First-principles data

Compound; Symmetry; System; Theory; Result; measured
Sn2Ge3Si3; R3m; Ga substituting for Ge (next to 1 Si and 3 Sn), 8.33% Ga; LDA; DOS within ~0.4 eV of E_F 0.096 states/eV per atom; -
Ta2Nb2C3; R3m, no. 160; neutral carbon-site vacancy (next to 6 Ta), 28-atom cell; PBEsol; DOS within ~0.4 eV of E_F 0.423 states/eV per atom; -
MnP-type PdGe; Pnma; Si substituting for Ge, 25% Si; PBE+SOC; DOS within ~0.4 eV of E_F 0.290 states/eV per atom; -
bcc iron; Im-3m, no. 229; -; r2SCAN; "DOS within ~0.4 eV of E_F 0.742 states/eV per atom; spin polarisation in the vicinity of the Fermi level -63.02 %; modulus of rigidity (Hill average) 63.31 GPa; Young's modulus (Voigt–Reuss–Hill average) 169.7 GPa; C11 222.0 GPa; C12 154.9 GPa"; shear modulus 82 GPa (α, 293 K), Young's modulus 210 GPa (α, 293 K), C11 237 GPa (α, bcc, single crystal, 298 K), C12 135 GPa (α, single crystal, 298 K)